DFT results

r2SCAN+D3(BJ) gives KBiO$_2$ (R$\bar{3}$m) (external pressure of 5 GPa) a theoretical bandgap energy of 1.23 eV.
B3LYP predicts that WMoSSe$_3$ (P3m1) (-1% strain applied along the [11$\bar{2}$0] axis) has a theoretical bandgap energy of 1.67 eV.